Calculated properties

When the (111) surface of IrSn3S (C2/c) is calculated with band alignment in G0W0 (on r²SCAN's bands), the ionisation energy by G0W0 at the most stable face is 4.80 eV and the electron affinity by G0W0 is 4.43 eV. We ran r2SCAN meta-GGA on ScSnO (P4/nmm) and found that its density is 5.68 g/cm³, its energy above competing phases is 100 meV/atom, its cohesive energy is 5.58 eV/atom and its states at Fermi level is 0.21 per eV per atom.